Computed values

Within r2SCAN, Ga4SiO8 [C2/m, no. 12] (+4.5% biaxial strain in the (001) plane, other dimensions held) is found to have a strain energy per atom of 54.66 meV/atom and a direction-averaged in-plane stress σ_ip (positive for tension) of 16.92 GPa.